Computed values

Q: What does DFT (r2SCAN) give for interstitial Ar in MgO (Fm-3m) (remark: the guest may have taken a host atom's site)?
A: The nearest-neighbour Ar–Mg distance, charge state +2 is 2.30 Å.